Simulation summary

* Y(CO3)(OH) in P212121: G0W0 with spin-orbit coupling computed E_gap 8.75 eV
* CaRhH3 in Cmcm: DFT-r2SCAN E_f -0.50 eV atom⁻¹
* CuNH2 in P2_1/m: r2SCAN+rVV10 average volume per atom 9.7 Å³ per atom
* LaRuRhSi2 in I-4m2: r2SCAN+rVV10 average volume per atom 17.6 Å³ per atom
* LiMgAuIn in F-43m, wavelength: 633, thickness: 10: PBEsol, for the best-conducting or the mean polarisation first plasmon energy E_p (best-conducting or mean polarisation) 1.79 eV
* PbCuSeF in P4/nmm: r2SCAN+rVV10 magnetic moment 0.00 μB/atom
* BaSrBiTaO6 in R3: DFT-HSE06 computed E_gap 3.80 eV
* Li2PtSn in F-43m: DFT-r2SCAN average volume per atom 15.7 Å³ per atom